DFT results

orthorhombic ScZnRhO$_4$ [#74], neutral missing zinc atom (v$_\text{Zn}$), 28-atom supercell
functional: DFT (LDA)
remark: doubtful: the moment doesn't fit the electron count, so bands are partly filled on this k-mesh
calculated widest band gap in the vicinity of the Fermi level: 0.696 eV
calculated energy of the lowest unoccupied state relative to the highest occupied state: 0.000 eV

monoclinic In$_2$AlF$_5$ [#15]
functional: DFT-HSE06
calculated widest band gap in the vicinity of the Fermi level: 2.989 eV
calculated energy of the lowest unoccupied state relative to the highest occupied state: 2.989 eV

monoclinic chromyl fluoride [#14], selenium substitutional on oxygen (Se$_\text{O}$) (site 1 of 2), substituted fraction x = 1/16
functional: DFT-HSE06
remark: doubtful: a label or description may not fit the structure that was computed
calculated widest band gap in the vicinity of the Fermi level: 1.974 eV
calculated energy of the lowest unoccupied state relative to the highest occupied state: 1.974 eV

rhombohedral ScGa$_3$Al$_2$N$_6$ [#146], neutral missing aluminum atom (v$_\text{Al}$) (site 1 of 2), 48-atom supercell
functional: r²SCAN50
remark: doubtful
calculated widest band gap in the vicinity of the Fermi level: 3.721 eV